{"compound": "Ni2Si (101)/CsO (010) contact", "method": "r2SCAN+rVV10 with HSE06 band edges", "remark": "this method failed a lab check: a barrier's change between two metals on one substrate", "electron barrier [eV]": 2.52, "hole barrier [eV]": 0.71}